## La2CoPdO6 (P21/c)
r2SCAN+U results
distance to the next valence band of its spin: 0.05 eV

## Np3Rb3Se8U (R-3m)
r2SCAN+rVV10 results
distance to the next valence band of its spin: 0.10 eV

## CuCr2(P2O7)2 (P21/c)
r2SCAN+U results
distance to the next valence band of its spin: 0.00 eV

## Ag2F8Zr (P-3m1)
r2SCAN results
distance to the next valence band of its spin: 0.00 eV

## Li4PuO5 (I4/m)
r2SCAN results
distance to the next valence band of its spin: 0.76 eV

## AcCl8MnTl2 (P-1)
r2SCAN+U+rVV10 results
distance to the next valence band of its spin: 0.01 eV

## Rb2Pm2PaSe6 (C2/m)
r2SCAN+rVV10 results
distance to the next valence band of its spin: 1.79 eV
distance to the valence top of the other spin: 1.76 eV

## InMnS3Sc (Pnma)
r2SCAN results
distance to the next valence band of its spin: 0.00 eV